At the r²SCAN level, NiCuZn3Sb3 (space group P3m1, No. 156) shows a total magnetic moment per atom of 0.0 μB/atom.

According to r²SCAN, Li3BeZn2As3 (space group P3m1, No. 156) has a total magnetic moment per atom of 0.0 μB/atom.

At the PBE level, YMnGa (space group P4/nmm) shows a total magnetic moment per atom of 0.0 μB/atom.

At the r²SCANh level, TlAs3O8 (space group P-3, No. 147) shows a total magnetic moment per atom of 0.0 μB/atom.

According to r²SCAN, Lu2HfO5 (space group Cm, No. 8) has a total magnetic moment per atom of 0.0 μB/atom.

At the PBE level, anti-K2NiF4-type K4OBr2 shows a total magnetic moment per atom of 0.0 μB/atom.

According to r²SCAN, FeRhAs4 (space group P2/m) has a total magnetic moment per atom of 0.0 μB/atom.

At the r²SCAN+rVV10 level, Cs2GeXeF6 (space group I4/mmm) shows a total magnetic moment per atom of 0.0 μB/atom.